Q: What does HSE06 give for AlCo$_{2}$Ta (Fm-3m)?
A: The net moment is 0.50 μB/atom.
In the lab, it shows a saturation moment per atom of 0.375 μB (L2_1).

Q: What does PBEsol give for L12 Fe3Ga (Pm-3m)?
A: The net moment is 1.71 μB/atom.

Q: What does PBEsol give for ZrV3Ru4 (Im-3m)?
A: The net moment is 0.19 μB/atom.

Task: estimate the r2SCAN result for Co$_{3}$FeMnSc (R3m).
Answer: net moment 1.80 μB/atom